Calculated properties

monoclinic W2SeTe3 (space group Pm, #6) | rev-vdW-DF2 | DOS near E_F (about ±0.4 eV) 0.268 states/eV per atom
La3Co2 (space group R-3), on the lattice of La3Ir2 | r2SCAN meta-GGA | DOS near E_F (about ±0.4 eV) 0.983 states/eV per atom
hexagonal VTaC2 (space group P-6, #174), P = 20 GPa | WC (remark: doubtful: the average over energy may be far from the value at the Fermi level itself, and can even change the other way) | DOS near E_F (about ±0.4 eV) 0.430 states/eV per atom
NbReSn2S8 (space group Pmm2) | MS2 | DOS near E_F (about ±0.4 eV) 0.304 states/eV per atom
hexagonal Sc5PtSb3 (space group P6_3/mcm, #193), biaxial ε_∥ = +3%, (0001) plane | DFT (PBE) | DOS near E_F (about ±0.4 eV) 0.939 states/eV per atom | ΔE vs. the undeformed cell 19.86 meV/atom | mean in-plane stress (negative in compression) 4.584 GPa
HfCo5NiGe6 (space group Cmm2), +0.75% uniaxial strain along [100] | DFT (PBEsol) | DOS near E_F (about ±0.4 eV) 0.712 states/eV per atom | spin polarisation of the electronic states near the Fermi level 1.67 % | max. atomic spin moment m_s 0.182 Bohr magnetons | ΔE vs. the undeformed cell 0.520 meV/atom | applied uniaxial stress (σ > 0 for tension) 1.905 GPa
tetragonal Ni12HgAl3 (space group P4/mmm, #123) | r2SCAN meta-GGA | DOS near E_F (about ±0.4 eV) 0.734 states/eV per atom | spin polarisation of the electronic states near the Fermi level -54.75 % | max. atomic spin moment m_s 0.421 Bohr magnetons
hexagonal W4AlC3 (space group P6_3/mmc, #194) | DFT (PBE) | DOS near E_F (about ±0.4 eV) 0.563 states/eV per atom
monoclinic Hf4Ti3N7 (space group C2/m, #12), uniaxial strain ∥ [010]: +2% | DFT-LDA | DOS near E_F (about ±0.4 eV) 0.388 states/eV per atom
cubic La2V2O7 (space group Fd-3m, #227) | DFT (PBEsol) (remark: doubtful) | DOS near E_F (about ±0.4 eV) 0.458 states/eV per atom | spin polarisation of the electronic states near the Fermi level 97.88 %
Ta3Hf5Si8 (space group Pmm2), on the lattice of Ta3Ti5Si8 | DFT (PBE) | DOS near E_F (about ±0.4 eV) 0.482 states/eV per atom
VMoGe4 (space group Pmc21) | DFT-LDA | DOS near E_F (about ±0.4 eV) 0.446 states/eV per atom
trigonal Pt4S3Se5 (space group P3m1, #156), P3m1 ordering, 25% unlike pairs | DFT-LDA | DOS near E_F (about ±0.4 eV) 0.226 states/eV per atom
trigonal TaWS4 (space group P-3m1, #164), biaxial ε_∥ = -2.4%, (0001) plane | DFT (PBE) | DOS near E_F (about ±0.4 eV) 0.321 states/eV per atom
monoclinic PtSTe (space group Cm, #8) | r2SCAN meta-GGA | DOS near E_F (about ±0.4 eV) 0.252 states/eV per atom
trigonal HfW2CN2 (space group P3m1, #156), P = 2 GPa | DFT (PBEsol) | DOS near E_F (about ±0.4 eV) 0.447 states/eV per atom